DFT results

Formula	System	Theory	Remark	Infrared intensity (per cell, field normal to the surface) [km/mol]
amorphous SiO$_2$ surface with 4.1 OH groups per nm²	band of the antisymmetric C-H stretch of CH2 bonded to C and N (2 modes per cell) at the reacting site after the step O-H* + SiMe3(NEt2) → O-SiMe2(NEt2)* + CH4, computational cell 1.5 nm² in area	r2SCAN+rVV10	not checked against measurements; one small patch, and a learned potential made the glass; the product may have lower forms	5.0